Simulation summary

Formula; Space group; Case; Method; Remark; Mean atomic volume [Å^3/atom]
RuPt2AuAl2; P-4m2; -; r2SCAN; -; 17.5
Rb2SCl6; Fm-3m; -0.5% uniaxial strain along [111]; PBEsol+D3(BJ); -; 24.5
tetragonal intermetallic TiNbAu; P4/nmm, tetragonal; -; HISS+SOC; -; 17.0
tetragonal ordered Cd0.8Zn0.2Se; I-4m2, tetragonal; -; LDA; -; 26.1
Ta2Nb7; C2/m; +1% biaxial strain in the (100) plane; r2SCAN; -; 18.1
monoclinic WMoSc2Mg2O8; C2/m, monoclinic; -; PBEsol; "not the ground state; doubtful: the cells may be in different spin or electronic states, so their differences needn't come from the stated change"; 11.4
tetragonal yttrium scandium indium nitride Y3Sc2In2N7; I4/mmm, tetragonal; -; SevenNet-l3i5 (machine-learned potential); -; 13.5
KNa2Au3SbP; R3m; +0.8% biaxial strain in the (0001) plane; PBEsol; -; 24.5
rhombohedral Ga5N3As2; R3m, rhombohedral; -; SOGGA; -; 15.2
HgMg2S2Te; P3m1; -; r2SCAN; -; 26.9
HfZrZn; P63/mmc; -; r²SCAN+rVV10; -; 19.4
cubic intermetallic MgYPdAu; F-43m, cubic; -; LAK; -; 20.7